Calculated properties

Formula, Space group, Functional, Maximum magnetic moment on an individual atom [Bohr magnetons], Magnetic polarization J [T], FM stabilisation energy against the most favourable competing order [meV per magnetic atom]
Fe₂F₅, C2/c, r2SCAN+U, 4.05, 0.00, -73